DFT results

| Crystal | Case | Method | Remark | Electronic energy of the singlet relative to the triplet [eV] |
|---|---|---|---|---|
| gaseous Ir(NH3)⁺ | triplet, cation of: ammineiridium | r2SCAN-D4//ωB97X-D3(BJ) | the singlet is spin-contaminated, so the true gap is probably about twice this | 0.23 |
| gaseous Ir(NH2) | name: amidoiridium | B2GP-PLYP-D3(BJ)//ωB97X-D3(BJ) | the singlet is spin-contaminated, so the true gap is probably about twice this | 0.30 |
| gaseous IrFCl2 | name: dichlorofluoroiridium | r2SCAN-D4//ωB97X-D3(BJ) | the singlet is spin-contaminated, so the true gap is probably about twice this | 0.28 |
| gaseous IrCl(OH)⁻ | triplet, anion of: chloro(hydroxo)iridium | B2GP-PLYP-D3(BJ)//ωB97X-D3(BJ) | the singlet is spin-contaminated, so the true gap is probably about twice this | 0.37 |